We ran rev-vdW-DF2 on solid Au2(C10H17N2)2 (C10H17N2 has SMILES CC1(C)CC2CC(C)(C)[N-]C2=N1) (molecular solid, SG Pbca, 4 f.u./cell) and found that its lowest zone-center optical phonon frequency is 19 cm-1.